Simulation summary

When an unsupported 6-cation-layer ZrO$_2$ (001) slab cleaved from the monoclinic P21/c phase (added O coverage of 2 per 27 Å² on each face, bound as peroxide) is calculated with r2SCAN on r2SCAN+rVV10 geometries (remark: not checked against measurements), the specific surface energy (mean of both faces, relative to the crystal and free O2 at 0 K) is 1.97 J/m², the relative energy ΔE taking the bulk m-phase (P21/c) and isolated O$_2$ at 0 K as zero is 550.6 meV per cation, the surface peroxide formation energy E$_f$ per extra O atom (bare slab reference, O$_2$ reservoir, negative if favorable) is 0.328 eV and the absolute vacuum-level difference between the two surfaces is 0.00 eV.
We ran r2SCAN on r2SCAN+rVV10 geometries on an unsupported 10-cation-layer HfO$_2$ ($\bar{1}$11) slab cleaved from the monoclinic P21/c phase (without adsorbed species) (remark: not checked against measurements) and found that its specific surface energy (mean of both faces) is 1.26 J/m², its relative energy with the bulk monoclinic (P21/c) phase set to zero is 170.9 meV per cation and its absolute vacuum-level difference between the two surfaces is 0.00 eV.
We ran HSE06 on r2SCAN+rVV10 geometries on a Pca2_1 Hf$_{0.5}$Zr$_{0.5}$O$_2$ (111) slab in vacuum (3 cation layers) (polar axis: c, ordering: alternate Hf and Zr planes, adsorbates per 45 Å²: 1 OH⁻ on positive face, 1 H⁺ on negative face) (remark: not checked against measurements) and found that its specific surface energy (mean of both faces, relative to the crystal and free H2O at 0 K) is 0.95 J/m², its relative energy ΔE taking the bulk m-phase (P21/c) and isolated H$_2$O at 0 K as zero is 513.5 meV per cation, its bulk energy of the parent phase with respect to monoclinic P21/c bulk is 66.5 meV per cation and its H$_2$O uptake energy of the bare film, normalised to the number of charge pairs placed on its faces (negative if favourable) is -1.627 eV.